Computed values

Crystal  Case  Method  Remark  ¹⁷O QCC (C_Q) [MHz]  Electric field gradient asymmetry parameter
glassy InGaZnO4  O atom (bonded to 1 Ga and 3 Zn; to 1 Ga and 2 Zn without the defect; 3.89 Å from the defect) at interstitial H (charge +1; as a hydroxyl; nearest metals Zn at 2.3 Å, Zn at 2.3 Å, Zn at 2.5 Å, In at 2.6 Å and Ga at 2.9 Å)  r2SCAN  such values missed their lab check; a learned potential made the glass  3.49  0.29